DFT results

- Ge at the Σ13 (31-40)[0001] symmetric tilt grain boundary in hcp Ru, most stable site, one solute atom per 0.83 nm²: r2SCAN d_min(Ge-Ru) at the Ge solute 2.41 Å, net atomic charge of the Ge solute (Bader) 0.18 e, Voronoi atomic volume of segregated Ge 13.8 Å³